Q: What does r2SCAN+rVV10 on rev-vdW-DF2 geometries give for an ordered monolayer of the alcohol C4H10O (R-OH → RO* + H*, R = butyl, H* on a surface anion) on wurtzite ZnO, clean (101̄0) surface (grafting density 4.47 molecules/nm², 3 per simulation cell) (remark: not checked against measurements; protons moved, so the layer isn't quite the equation's product)?
A: The reaction energy per molecule (from the uncoated surface and the gas, negative if favourable) is -1.73 eV.

Task: estimate the r2SCAN+rVV10 on rev-vdW-DF2 geometries result for an ordered monolayer of the alcohol C4H10O (R-OH → RO* + ½ H2, R = butyl) on pristine (111) facet of Au (grafting density 5.49 molecules/nm², 2 per simulation cell) (remark: not checked against measurements; without the herringbone reconstruction).
Answer: reaction energy per molecule (from the uncoated surface and the gas, negative if favourable) 0.56 eV and work function of the uncoated surface 5.28 eV

Q: What does r2SCAN+rVV10 on rev-vdW-DF2 geometries give for an ordered monolayer of the carboxylic acid C12H25NO2 (R-COOH → RCOO* + H*, R = 11-aminoundecyl, H* on a surface anion) on bare anatase TiO₂(101) slab (grafting density 2.58 molecules/nm², 1 per simulation cell) (remark: not checked against measurements)?
A: The reaction energy per molecule (from the uncoated surface and the gas, negative if favourable) is -2.36 eV.

Task: estimate the r2SCAN+rVV10 on rev-vdW-DF2 geometries result for an ordered monolayer of the carboxylic acid C13H26O2 (R-COOH → RCOO* + ½ H2, R = dodecyl) on pristine (110) facet of Nb (grafting density 4.34 molecules/nm², 1 per simulation cell) (remark: not checked against measurements; a carboxylate has bent over, and binds through its carbon too).
Answer: reaction energy per molecule (from the uncoated surface and the gas, negative if favourable) -4.36 eV

Q: What does optB88-vdW on rev-vdW-DF2 geometries give for an ordered monolayer of the thiol C2H6S (R-SH → RS* + ½ H2, R = ethyl) on pristine (111) facet of Al (grafting density 4.15 molecules/nm², 2 per simulation cell) (remark: not checked against measurements; a thicker slab binds a little more weakly)?
A: The reaction energy per molecule (from the uncoated surface and the gas, negative if favourable) is -1.35 eV.

Q: What does BEEF-vdW on rev-vdW-DF2 geometries give for an ordered monolayer of the phosphonic acid C7H9O3P (R-PO(OH)2 → RPO3H* + ½ H2, R = benzyl) on pristine (111) facet of Ir (grafting density 5.24 molecules/nm², 2 per simulation cell) (remark: not checked against measurements; a thicker slab probably binds a little more strongly)?
A: The reaction energy per molecule (from the uncoated surface and the gas, negative if favourable) is -0.44 eV.

Q: What does r2SCAN+rVV10 on rev-vdW-DF2 geometries give for an ordered monolayer of the alkyne C20H38 (R-C≡CH → RCC* + ½ H2, R = octadecyl) on bare TiN(100) (3.74 molecules per nm², 1 per cell) (remark: not checked against measurements)?
A: The reaction energy per molecule (from the uncoated surface and the gas, negative if favourable) is -1.99 eV and the work function of the uncoated surface is 2.80 eV.

Q: What does optB88-vdW on rev-vdW-DF2 geometries give for an ordered monolayer of the sulfonic acid C6H6O3S (R-SO3H → RSO3* + H*, R = phenyl, H* on a surface anion) on bare MgO(100) surface (grafting density 3.79 molecules/nm², 2 per simulation cell) (remark: not checked against measurements)?
A: The reaction energy per molecule (from the uncoated surface and the gas, negative if favourable) is -2.61 eV.

Q: What does r2SCAN+rVV10 on rev-vdW-DF2 geometries give for an ordered monolayer of the phosphonic acid C2H7O3P (R-PO(OH)2 → RPO3H* + ½ H2, R = ethyl) on pristine (111) facet of Ni (grafting density 3.21 molecules/nm², 1 per simulation cell) (remark: not checked against measurements)?
A: The reaction energy per molecule (from the uncoated surface and the gas, negative if favourable) is -1.96 eV and the work function of the uncoated surface is 5.01 eV.

Q: What does r2SCAN+rVV10 on rev-vdW-DF2 geometries give for an ordered monolayer of the sulfonic acid C8H18O3S (R-SO3H → RSO3* + ½ H2, R = octyl) on bare NiAl(110) surface (grafting density 4.33 molecules/nm², 1 per simulation cell) (remark: not checked against measurements)?
A: The reaction energy per molecule (from the uncoated surface and the gas, negative if favourable) is -2.44 eV and the work function of the uncoated surface is 4.90 eV.

Task: estimate the rev-vdW-DF2 result for an ordered monolayer of the thiol C11H25NS (R-SH → RS* + ½ H2, R = 11-aminoundecyl) on pristine (111) facet of Pt (grafting density 5 molecules/nm², 1 per simulation cell) (remark: not checked against measurements).
Answer: reaction energy per molecule (from the uncoated surface and the gas, negative if favourable) -2.37 eV, reaction energy per area (from the uncoated surface and the gas, negative if favourable) -11.8 eV/nm² and work function of the uncoated surface 5.98 eV

Task: estimate the BEEF-vdW on rev-vdW-DF2 geometries result for an ordered monolayer of the carboxylic acid C12H24O2 (R-COOH → RCOO* + ½ H2, R = undecyl) on pristine (111) facet of Ag (grafting density 5.56 molecules/nm², 2 per simulation cell) (remark: not checked against measurements).
Answer: reaction energy per molecule (from the uncoated surface and the gas, negative if favourable) -0.52 eV and work function of the uncoated surface 4.65 eV

Q: What does r2SCAN+rVV10 on rev-vdW-DF2 geometries give for an ordered monolayer of the phosphonic acid C18H39O3P (R-PO(OH)2 → RPO3* + H2, R = octadecyl) on pristine (110) facet of Ta (grafting density 5.21 molecules/nm², 2 per simulation cell) (remark: not checked against measurements)?
A: The reaction energy per molecule (from the uncoated surface and the gas, negative if favourable) is -5.43 eV and the work function of the uncoated surface is 5.02 eV.

Q: What does rev-vdW-DF2 give for an ordered monolayer of the thiol C18H38S (R-SH → RS* + ½ H2, R = octadecyl) on adsorbate-free θ-phase TaN(0001) with Ta as the top layer (grafting density 5.38 molecules/nm², 2 per simulation cell) (remark: not checked against measurements; the uncoated surface has a lower, rebuilt form)?
A: The reaction energy per molecule (from the uncoated surface and the gas, negative if favourable) is -4.15 eV and the reaction energy per area (from the uncoated surface and the gas, negative if favourable) is -22.3 eV/nm².

Q: What does r2SCAN+rVV10 on rev-vdW-DF2 geometries give for an ordered monolayer of the carboxylic acid C13H23F3O2 (R-COOH → RCOO* + H*, R = 12,12,12-trifluorododecyl, H* on a surface anion) on bare AlN(101̄0) surface (grafting density 4.32 molecules/nm², 2 per simulation cell) (remark: not checked against measurements)?
A: The reaction energy per molecule (from the uncoated surface and the gas, negative if favourable) is -5.15 eV.

Task: estimate the optB88-vdW on rev-vdW-DF2 geometries result for an ordered monolayer of the amine C6H7N (R-NH2 → RNH2*, R = phenyl) on pristine (101̄0) facet of Ru (grafting density 3.49 molecules/nm², 2 per simulation cell) (remark: not checked against measurements; a ring has leant over, and binds through its carbons).
Answer: reaction energy per molecule (from the uncoated surface and the gas, negative if favourable) -1.71 eV

Q: What does BEEF-vdW on rev-vdW-DF2 geometries give for an ordered monolayer of the thiol C10H5F17S (R-SH → RS* + H*, R = 1H,1H,2H,2H-perfluorodecyl, H* on a surface anion) on clean monoclinic ZrO₂(001) (grafting density 2.48 molecules/nm², 2 per simulation cell) (remark: not checked against measurements; the surface may rebuild to a lower form; includes a rearrangement of the surface)?
A: The reaction energy per molecule (from the uncoated surface and the gas, negative if favourable) is -1.95 eV.

Task: estimate the rev-vdW-DF2 result for an ordered monolayer of the carboxylic acid C12H24O3 (R-COOH → RCOO* + ½ H2, R = 11-hydroxyundecyl) on pristine (111) facet of Rh (grafting density 5.36 molecules/nm², 1 per simulation cell) (remark: not checked against measurements).
Answer: reaction energy per molecule (from the uncoated surface and the gas, negative if favourable) -1.71 eV, reaction energy per area (from the uncoated surface and the gas, negative if favourable) -9.2 eV/nm² and work function of the uncoated surface 5.46 eV

Q: What does r2SCAN+rVV10 on rev-vdW-DF2 geometries give for an ordered monolayer of the thiol C6H6S (R-SH → RS* + H*, R = phenyl, H* on a surface anion) on bare GaN(101̄0) surface (grafting density 2.43 molecules/nm², 2 per simulation cell) (remark: not checked against measurements)?
A: The reaction energy per molecule (from the uncoated surface and the gas, negative if favourable) is -3.51 eV.

Q: What does rev-vdW-DF2 give for an ordered monolayer of the thiol C18H38S (R-SH → RS* + ½ H2, R = octadecyl) on bare β-Mo2N(001) (3.69 molecules per nm², 2 per cell) (remark: not checked against measurements; r2SCAN+rVV10's magnetism here may be an artefact; the uncoated surface has a lower, rebuilt form)?
A: The reaction energy per molecule (from the uncoated surface and the gas, negative if favourable) is -3.60 eV and the reaction energy per area (from the uncoated surface and the gas, negative if favourable) is -13.3 eV/nm².

Task: estimate the BEEF-vdW on rev-vdW-DF2 geometries result for an ordered monolayer of the carboxylic acid C7H6O2 (R-COOH → RCOO* + H*, R = phenyl, H* on a surface anion) on uncoated rutile-phase SnO₂(110) (grafting density 2.33 molecules/nm², 1 per simulation cell) (remark: not checked against measurements; sensitive to the slab's thickness).
Answer: reaction energy per molecule (from the uncoated surface and the gas, negative if favourable) -2.38 eV

Q: What does rev-vdW-DF2 give for an ordered monolayer of the phosphonic acid C18H39O3P (R-PO(OH)2 → RPO3H* + H*, R = octadecyl, H* on a surface anion) on bare tetragonal SrTiO3(001), TiO2-ended (2.2 molecules per nm², 2 per cell) (remark: not checked against measurements)?
A: The reaction energy per molecule (from the uncoated surface and the gas, negative if favourable) is -4.29 eV and the reaction energy per area (from the uncoated surface and the gas, negative if favourable) is -9.5 eV/nm².

Task: estimate the optB88-vdW on rev-vdW-DF2 geometries result for an ordered monolayer of the alkene C12H7F17 (Si-H* + R-CH=CH2 → Si-CH2CH2R*, R = 1H,1H,2H,2H-perfluorodecyl) on H-terminated Si(110) (one H per surface Si atom) (grafting density 3.19 molecules/nm², 2 per simulation cell) (remark: not checked against measurements).
Answer: reaction energy per molecule (from the uncoated surface and the gas, negative if favourable) -2.53 eV

Q: What does BEEF-vdW on rev-vdW-DF2 geometries give for an ordered monolayer of the sulfonic acid C8H18O3S (R-SO3H → RSO3* + H*, R = octyl, H* on a surface anion) on uncoated rutile-phase GeO₂(110) (grafting density 2.8 molecules/nm², 1 per simulation cell) (remark: not checked against measurements; sensitive to the slab's thickness)?
A: The reaction energy per molecule (from the uncoated surface and the gas, negative if favourable) is -2.30 eV.

Q: What does r2SCAN+rVV10 on rev-vdW-DF2 geometries give for an ordered monolayer of the amine C6H7N (R-NH2 → RNH2*, R = phenyl) on bare RuAl(110) (3.99 molecules per nm², 2 per cell) (remark: not checked against measurements; r2SCAN+rVV10's magnetism here may be an artefact)?
A: The reaction energy per molecule (from the uncoated surface and the gas, negative if favourable) is -1.30 eV and the work function of the uncoated surface is 4.82 eV.

Task: estimate the optB88-vdW on rev-vdW-DF2 geometries result for an ordered monolayer of the phosphonic acid C7H9O3P (R-PO(OH)2 → RPO3H* + ½ H2, R = benzyl) on pristine (0001) facet of Co (grafting density 4.76 molecules/nm², 2 per simulation cell) (remark: not checked against measurements).
Answer: reaction energy per molecule (from the uncoated surface and the gas, negative if favourable) -2.45 eV

Task: estimate the BEEF-vdW on rev-vdW-DF2 geometries result for an ordered monolayer of the phosphonic acid C6H2F5O3P (R-PO(OH)2 → RPO3H* + ½ H2, R = pentafluorophenyl) on pristine (110) facet of W (grafting density 2.83 molecules/nm², 1 per simulation cell) (remark: not checked against measurements).
Answer: reaction energy per molecule (from the uncoated surface and the gas, negative if favourable) -2.32 eV and work function of the uncoated surface 5.07 eV

Q: What does optB88-vdW on rev-vdW-DF2 geometries give for an ordered monolayer of the sulfonic acid C10H5F17O3S (R-SO3H → RSO3* + H*, R = 1H,1H,2H,2H-perfluorodecyl, H* on a surface anion) on bare α-Al2O3(1-102) (2.74 molecules per nm², 2 per cell) (remark: not checked against measurements)?
A: The reaction energy per molecule (from the uncoated surface and the gas, negative if favourable) is -4.62 eV.

Task: estimate the optB88-vdW on rev-vdW-DF2 geometries result for an ordered monolayer of the carboxylic acid C7H6O2 (R-COOH → RCOO* + ½ H2, R = phenyl) on bare ZrN(100) surface (grafting density 3.82 molecules/nm², 2 per simulation cell) (remark: not checked against measurements).
Answer: reaction energy per molecule (from the uncoated surface and the gas, negative if favourable) -3.57 eV

Task: estimate the rev-vdW-DF2 result for an ordered monolayer of the silanetriol C6H3F5O3Si (O-H* + R-Si(OH)3 → O-Si(OH)2R* + H2O, R = pentafluorophenyl) on β-Si3N4(0001) with 6.0 OH and 6.0 NH per nm² (2 molecules per nm², 1 per cell) (remark: not checked against measurements; the silanes aren't cross-linked; the uncoated surface has a lower, rebuilt form).
Answer: reaction energy per molecule (from the uncoated surface and the gas, negative if favourable) -0.97 eV and reaction energy per area (from the uncoated surface and the gas, negative if favourable) -1.9 eV/nm²

Q: What does optB88-vdW on rev-vdW-DF2 geometries give for an ordered monolayer of the amine C6H7N (R-NH2 → RNH2*, R = phenyl) on pristine (0001) facet of Ti (grafting density 4.49 molecules/nm², 2 per simulation cell) (remark: not checked against measurements; r2SCAN+rVV10's magnetism here may be an artefact; not every molecule is bonded to the surface; a ring has leant over, and binds through its carbons; without spin, though the layer may be magnetic)?
A: The reaction energy per molecule (from the uncoated surface and the gas, negative if favourable) is -2.14 eV.

Task: estimate the BEEF-vdW on rev-vdW-DF2 geometries result for an ordered monolayer of the carboxylic acid C5H10O2 (R-COOH → RCOO* + ½ H2, R = butyl) on pristine (110) facet of Cu (grafting density 5.58 molecules/nm², 1 per simulation cell) (remark: not checked against measurements; a thicker slab binds a little more weakly).
Answer: reaction energy per molecule (from the uncoated surface and the gas, negative if favourable) -0.95 eV